formula & symmetry & system & theory & result \\
\hline
monoclinic SnSi2O6 & C2/c & - & r2SCAN meta-GGA & theoretical density 4.12 g/cm3; energy above the convex hull of competing phases 51 meV/atom; energy of cohesion 5.85 eV atom⁻¹ \\
Hf2Ta2GaC3 & P63/mmc & - & r2SCAN meta-GGA & E_form -0.8 eV atom⁻¹ \\
cubic protactinium cobalt antimonide Pa3Co3Sb4 & I-43d & - & r2SCAN meta-GGA & theoretical density 11.13 g/cm3; energy above the convex hull of competing phases -184 meV/atom; energy of cohesion 4.97 eV atom⁻¹ \\
monoclinic PmSmMgSiO6 & P2_1 & - & r2SCAN meta-GGA & V/N 11 Å^3/atom \\
CsNaAl2Te2S2 & P-1 & - & r2SCAN+rVV10 & total magnetic moment per atom 0.0 μB/atom \\
triclinic lanthanum copper gallium oxide La7Cu8GaO16 & P-1 & - & r2SCANh & total magnetic moment per atom 0.0 μB/atom \\
orthorhombic Co-Al compound CoAl6 & Cmcm & (201) surface plane, non-spin-polarized & r2SCAN meta-GGA & E_vac − EF 4.2 eV \\
VCoSn4 & P4/nbm & (110) surface & RPBE & energy of hydrogen adsorption with the revised Perdew–Burke–Ernzerhof (RPBE) functional -0.29 eV \\
monoclinic CdZn3Sb2N6 & P2_1 & - & r2SCAN+rVV10 & E_form 0.1 eV atom⁻¹ \\
monoclinic Sr5Si2N6 & C2/c & - & HSE06 hybrid DFT & calculated VBM–CBM gap 2.5 eV \\
hexagonal erbium cobalt silicide ErCo3Si2 & P6_3/mmc & - & r2SCAN meta-GGA & E_form -0.6 eV atom⁻¹ \\
tetragonal ordered Mg0.6Hg0.4Se & I-4m2 & - & HSE06 hybrid DFT & calculated VBM–CBM gap 1.4 eV \\
tetragonal ordered GeSe0.5S1.5 & P4_2/nmc & v(S) & the study of a defect in HSE06 (with r2SCAN+rVV10's lattice and size correction) & HSE06 defect acceptor level above the VBM 2.14 eV; energy distance from the S vacancy's deepest charge transition level to the closer band edge with the HSE06 hybrid functional 0.09 eV \\
Ca3In2Te4 & P-3m1 & (01-13) surface & r2SCAN meta-GGA & surface energy 0.3 J/m² \\
orthorhombic zirconium palladium phosphide Zr3Pd4P3 & Pnma & (102) surface plane & r2SCAN meta-GGA & surface energy 1.7 J/m² \\
orthorhombic rhodium platinum germanide Rh2PtGe3 & Pnma & (001) surface plane & r2SCAN meta-GGA & E_vac − EF 4.5 eV \\